Simulation summary

When a 5-layer stack of WS2 in AbA CaC BcB CbC BcB stacking (stacking notation starts at the bottom, capitals mark anions) is calculated with r2SCAN+rVV10 (remark: not checked against measurements), the difference in mean electrostatic potential at the atomic sites (layer 2 minus layer 1, counted from the bottom) is 61.3 mV, the electron transfer into layer 2 from the underlying layer 1 is -1.72 ×10¹² cm⁻², the difference in mean electrostatic potential at the atomic sites (layer 3 minus layer 2, counted from the bottom) is 55.2 mV, the electron transfer into layer 3 from the underlying layer 2 is -1.69 ×10¹² cm⁻², the difference in mean electrostatic potential at the atomic sites (layer 4 minus layer 3, counted from the bottom) is -0.6 mV and the electron transfer into layer 4 from the underlying layer 3 is 0.04 ×10¹² cm⁻².
We ran r2SCAN+rVV10 on multilayer MoS$_{2}$ (N = 4, layer sequence AbA CaC AcA CaC) (stacking notation starts at the bottom, capitals mark anions) (remark: not checked against measurements) and found that its difference in mean electrostatic potential at the atomic sites (layer 2 minus layer 1, counted from the bottom) is 61.9 mV, its electron transfer into layer 2 from the underlying layer 1 is -1.79 ×10¹² cm⁻², its difference in mean electrostatic potential at the atomic sites (layer 3 minus layer 2, counted from the bottom) is -0.2 mV, its electron transfer into layer 3 from the underlying layer 2 is 0.03 ×10¹² cm⁻², its difference in mean electrostatic potential at the atomic sites (layer 4 minus layer 3, counted from the bottom) is -7.3 mV and its electron transfer into layer 4 from the underlying layer 3 is 0.06 ×10¹² cm⁻².
When a 3-monolayer-thick WSe$_{2}$ film stacked AbA/BcB/CbC from bottom to top (stacking notation starts at the bottom, capitals mark anions) is calculated with rev-vdW-DF2 (remark: not checked against measurements), the difference in mean electrostatic potential at the atomic sites (layer 2 minus layer 1, counted from the bottom) is -42.0 mV and the difference in mean electrostatic potential at the atomic sites (layer 3 minus layer 2, counted from the bottom) is -10.8 mV.
We ran rev-vdW-DF2 on a 5-layer stack of BN in Ab Bc Ab Ca Ab stacking (stacking notation starts at the bottom, capitals mark anions) (remark: not checked against measurements) and found that its difference in mean electrostatic potential at the atomic sites (layer 2 minus layer 1, counted from the bottom) is 157.1 mV, its difference in mean electrostatic potential at the atomic sites (layer 3 minus layer 2, counted from the bottom) is -134.1 mV, its difference in mean electrostatic potential at the atomic sites (layer 4 minus layer 3, counted from the bottom) is -137.8 mV and its difference in mean electrostatic potential at the atomic sites (layer 5 minus layer 4, counted from the bottom) is 103.0 mV.